Calculated properties

FeMgMnV (P4/nmm) by r²SCAN-L (remark: doubtful) → density of states N(E) averaged over approximately EF ± 0.4 eV 0.858 states/eV per atom, degree of spin polarisation around EF -25.08 %, maximum site-projected spin moment 3.286 Bohr magnetons
Sc3Si4Zn4 (Immm) by GGA-PBEsol → E_form -0.45 eV per atom
GeHfO6Sn2 (R3) by HSE12 → theoretical band gap 3.10 eV
CsCl-type AlRe by CHGNet 0.3.0 (machine-learned potential) → isotropic shear modulus μ (Hill approximation) 27.39 GPa, Hill Young's modulus EH 78.54 GPa, elastic modulus C11 208.2 GPa, elastic modulus C12 192.7 GPa, elastic modulus C44 59.15 GPa, Hill-averaged Poisson ratio 0.434
GePd3Si2Ti3 (Imm2) by SevenNet-0 (machine-learned potential) → volume 17.1 A^3/atom
AsFeNb (P-62m) by r²SCAN (remark: not the ground state; doubtful: it relaxed to a cell whose proportions differ from the given one's by over 8%) → elastic modulus C13 152.3 GPa, elastic modulus C33 279.1 GPa, elastic modulus C44 107.1 GPa, maximum site-projected spin moment 2.338 Bohr magnetons, orbital magnetic moment μL of the most magnetic species 0.047 Bohr magnetons, Hill-averaged Poisson ratio 0.315
Ag2S2Sr (C2/c) by r²SCAN+SOC (remark: doubtful: it includes the strain energy of another functional's geometry) → E_form -1.03 eV per atom
AgCNSe (Pnnm) by HSE → theoretical lowest direct band-gap energy E_dir 3.106 eV